Computed values

- F diffusion along the Σ11 (332)[1-10] symmetric tilt grain boundary in bcc Mo: r2SCAN (remark: this method missed its lab check) segregation energy from the energetically most favorable site in bulk molybdenum (negative if exothermic) -2.44 eV